Computed values

Crystal; Space group; System; Theory; Remark; Result
wolframite InTaO4; P2/c; Co substitutional on Ta, substitution level 1/4; r²SCAN; -; "total magnetic moment per cell 2 Bohr magnetons; largest atomic spin magnetic moment 1.060 Bohr magnetons"
Y2MnS4; Cmc21; As substitutional on S (site 4 of 4), substitution level 1/16; r²SCAN; not the ground state; "total magnetic moment per cell 19 Bohr magnetons; largest atomic spin magnetic moment 4.472 Bohr magnetons"
CaInAlF6; P312; neutral H interstitial, 27-atom cell; r²SCAN; -; "total magnetic moment per cell 1 Bohr magnetons; largest atomic spin magnetic moment 0.209 Bohr magnetons"
RaCuB2O5; C2; Cr substitutional on Cu, substitution level 1/6; r²SCAN; -; "total magnetic moment per cell 9 Bohr magnetons; largest atomic spin magnetic moment 3.145 Bohr magnetons"
BaCuO6I; P312; neutral Cu vacancy, 54 atoms per supercell; r²SCAN; -; "total magnetic moment per cell 7 Bohr magnetons; largest atomic spin magnetic moment 1.006 Bohr magnetons"
Sr2In4O7N; Pma2; middle dopant–dopant configuration; r²SCAN; -; "total magnetic moment per cell 2 Bohr magnetons; largest atomic spin magnetic moment 0.736 Bohr magnetons"
Sr2AlNbO6; Fm-3m; Zn substitutional on Al, substitution level 1/4; PBEsol; doubtful; total magnetic moment per cell 0.998 Bohr magnetons
Mn2Cr3FeO8; R-3m; neutral antisite Fe on the Cr sublattice, 28 atoms per supercell; r2SCAN+rVV10; -; "total magnetic moment per cell 10 Bohr magnetons; largest atomic spin magnetic moment 4.019 Bohr magnetons"
CdZn5O6; Pm; Mn substituting for Zn (site 4 of 5), 1 in 10; r²SCAN; -; "total magnetic moment per cell 4.969 Bohr magnetons; largest atomic spin magnetic moment 4.074 Bohr magnetons"
tetragonal SrHfO3; I4/mcm; Ta substitutional on Hf, x_Ta = 12.5%; r2SCAN+rVV10; doubtful: the moment doesn't fit the electron count, so bands are partly filled on this k-mesh; "total magnetic moment per cell 0.556 Bohr magnetons; largest atomic spin magnetic moment 0.262 Bohr magnetons"
thortveitite-type Y2Si2O7; -; Zn substitutional on Si, substitution level 1/6; r2SCAN+D3(BJ); -; "total magnetic moment per cell 2 Bohr magnetons; largest atomic spin magnetic moment 0.465 Bohr magnetons"
2H-ScCuO2; -; vanadium substitutional on Cu, x_V = 25%; revTPSS; doubtful: the moment doesn't fit the electron count, so bands are partly filled on this k-mesh; "total magnetic moment per cell 2.12 Bohr magnetons; largest atomic spin magnetic moment 1.733 Bohr magnetons"
RbK2I3; P-3m1; neutral Rb vacancy, 24 atoms per supercell; PBEsol; doubtful: the moment doesn't fit the electron count, so bands are partly filled on this k-mesh; "total magnetic moment per cell 0.706 Bohr magnetons; largest atomic spin magnetic moment 0.057 Bohr magnetons"
Ga4AlP3As2; R3m; Cd substitutional on Ga (site 1 of 4), substitution level 1/16; vdW-DF-cx; doubtful: the moment doesn't fit the electron count, so bands are partly filled on this k-mesh; "total magnetic moment per cell 0.555 Bohr magnetons; largest atomic spin magnetic moment 0.127 Bohr magnetons"
GaAl6BN8; F-43m; neutral Al vacancy, 32 atoms per supercell; r2SCAN+SOC; -; "total magnetic moment per cell 3 Bohr magnetons; largest atomic spin magnetic moment 0.554 Bohr magnetons; largest absolute orbital contribution to an atom's magnetic moment 0.000 Bohr magnetons"
hexagonal GeO2; -; Ir substitutional on Ge, substitution level 1/9; rSCAN; -; "total magnetic moment per cell 1 Bohr magnetons; largest atomic spin magnetic moment 0.643 Bohr magnetons"